Calculated properties

c-[C(C(CH$_3$)$_2$)CHCHC(CH$_2$)CHCH] adsorbed on Ru(0001) was studied in detailed balance with unit sticking on optB88-vdW//rev-vdW-DF2 (remark: the same calculation in rev-vdW-DF2 missed its lab check on binding energies), where its log10 of the desorption rate constant in s⁻¹ (200 °C) equals -24.0, its log10 of the desorption rate constant in s⁻¹ (300 °C) equals -16.2 and its log10 of the desorption rate constant in s⁻¹ (400 °C) equals -10.8.
SiCl$_3$I/t-MoSi$_2$(112) (Si-terminated) was studied in detailed balance with unit sticking on optB88-vdW//rev-vdW-DF2 (remark: the same calculation in rev-vdW-DF2 missed its lab check on binding energies), where its log10 of the desorption rate constant in s⁻¹ (200 °C) equals 10.6, its log10 of the desorption rate constant in s⁻¹ (300 °C) equals 11.6 and its log10 of the desorption rate constant in s⁻¹ (400 °C) equals 12.2.